Computed values

| formula | symmetry | system | functional | result |
|---|---|---|---|---|
| Au2CdSiSe3Te | Cm | - | HSE03 | calculated smallest direct gap 0.630 eV; hole mass (harmonic mean over directions) 0.525 m_e |
| tetragonal Rh2 Si2 U1 | I4/mmm | - | OFR2 | calculated band gap 0.00 eV |
| tetragonal Co2 Cu1 Pt1 | P4mm | cell parameters taken from Co2NiCu | r²SCAN | density of states within about 0.2 eV of the Fermi level 0.621 states/eV per atom; mean Fermi velocity 4.661 10⁵ m/s; spin polarisation near the Fermi level -47.55 %; largest spin moment on one atom 1.937 μB; orbital moment of the most magnetic element 0.065 μB |
| monoclinic C18H10Cl2O2S2 | P2_1/c | - | HSE06+D3(BJ) | electron effective mass 1.72 m_e |